Computed values

PdAg8 (I4/mmm); r²SCAN; lowest q = 0 optical phonon frequency ν_opt (minus sign if imaginary): 91.95 cm⁻¹
WFe3Si2 (P4/mmm, No. 123), +0.75% uniaxial deformation along [100]; SevenNet-0 (machine-learned potential); lowest q = 0 optical phonon frequency ν_opt (minus sign if imaginary): 97.98 cm⁻¹
D03 Fe3Ga, pressurized to 4 GPa; HISS (remark: doubtful: the result may have an error that comes from the set-up or the analysis); lowest q = 0 optical phonon frequency ν_opt (minus sign if imaginary): -329.5 cm⁻¹
Sn3S4Se2 (C2/m, No. 12), -3% uniaxial deformation along [010]; rVV10; lowest q = 0 optical phonon frequency ν_opt (minus sign if imaginary): 43.89 cm⁻¹
D022 VNi3, (001) in-plane biaxial strain of +0.75%; PET-OMAD-S (machine-learned potential); lowest q = 0 optical phonon frequency ν_opt (minus sign if imaginary): 212.7 cm⁻¹
CaCl2-type germanium dioxide, pressurized to 4.5 GPa; HSE; lowest q = 0 optical phonon frequency ν_opt (minus sign if imaginary): 164.4 cm⁻¹
B19 TiPt (Pmma), +2% biaxial strain in the (001) plane; EAM (force field); lowest q = 0 optical phonon frequency ν_opt (minus sign if imaginary): 48.23 cm⁻¹
Zr8In (I4/mmm); PET-OMat-S (machine-learned potential); lowest q = 0 optical phonon frequency ν_opt (minus sign if imaginary): 81.71 cm⁻¹
MoIr2Al (P4/mmm); MACE-MPA-0 (machine-learned potential); lowest q = 0 optical phonon frequency ν_opt (minus sign if imaginary): 99.24 cm⁻¹
lanthanum oxybromide (P4/nmm, No. 129); r²SCAN; lowest q = 0 optical phonon frequency ν_opt (minus sign if imaginary): 90.14 cm⁻¹
MgHg3S2Se2 (Fmm2, No. 42); GGA-PBEsol; lowest q = 0 optical phonon frequency ν_opt (minus sign if imaginary): 24.30 cm⁻¹; average κ_L at 300 K: 0.799 W m-1 K-1; mean κ_lat of the monoisotopic crystal at T = 300 K: 0.802 W m-1 K-1
Pb3SiGe4 (Amm2); HSE; lowest q = 0 optical phonon frequency ν_opt (minus sign if imaginary): 25.67 cm⁻¹
BeMg3SeTeS2 (Cm, No. 8), +0.8% uniaxial deformation along [010]; GGA-PBEsol; lowest q = 0 optical phonon frequency ν_opt (minus sign if imaginary): 58.11 cm⁻¹; one-third of the trace of the high-frequency dielectric tensor: 5.107; directionally averaged long-wavelength refractive index: 2.260
CdHg2Zn2S5 (I-4m2); r²SCAN; lowest q = 0 optical phonon frequency ν_opt (minus sign if imaginary): 21.68 cm⁻¹
MgZrN2 (R-3m, No. 166); r²SCAN; lowest q = 0 optical phonon frequency ν_opt (minus sign if imaginary): 164.7 cm⁻¹; average κ_L at 300 K: 16.83 W m-1 K-1; 300 K lattice thermal conductivity (LTC) transverse to the c axis: 19.36 W m-1 K-1; phonon thermal conductivity along the c-axis at 300 K: 11.77 W m-1 K-1; mean κ_lat of the monoisotopic crystal at T = 300 K: 17.42 W m-1 K-1
Mg2Sc2Pd (I4/mmm); HSE; lowest q = 0 optical phonon frequency ν_opt (minus sign if imaginary): 88.70 cm⁻¹